ωB97M(2) with measured sublimation enthalpies run on reaction 1/2 [RhCl(PF3)2]2(g) + 1/2 Zn(C2H5)2(g) → Rh(s) + 1/2 ZnCl2(g) + 2 PF3(g) + 1/2 C2H4(g) + 1/2 C2H6(g) (remark: the same calculation in ωB97M-V missed its lab check) finished: 298 K reaction enthalpy = 0.40 eV
ωB97M-V with measured sublimation enthalpies run on reaction 1/2 [Cu(iPr-amd)]2(g) + 1/2 Al(C2H5)3(g) → Cu(s) + 1/2 Al(iPr-amd)(C2H5)2(g) + 1/2 HiPr-amd(g) + 1/2 C2H4(g), HiPr-amd: N,N'-diisopropylacetamidine, iPr-amd: N,N'-diisopropylacetamidinate (remark: this method missed its lab check) finished: 298 K reaction enthalpy = -0.97 eV
ωB97M(2) with measured sublimation enthalpies run on reaction Co(iPr-amd)2(g) + 9/10 (CH3)3CNH2(g) → Co(s) + 9/10 CH3C(CH2)NH2(g) + 39/10 CH3CH2CH3(g) + 6/5 CHCNH2(g) + 14/5 HCN(g), iPr-amd: N,N'-diisopropylacetamidinate (remark: the same calculation in ωB97M-V missed its lab check) finished: 298 K reaction enthalpy = 5.35 eV
ωB97M-V with measured sublimation enthalpies run on the reaction Ru(C6H6)(chd)(g) + 12 NH3(g) → Ru(s) + 12 HCN(g) + 19 H2(g), chd: 1,3-cyclohexadiene (remark: this method missed its lab check) finished: 298 K reaction enthalpy = 20.59 eV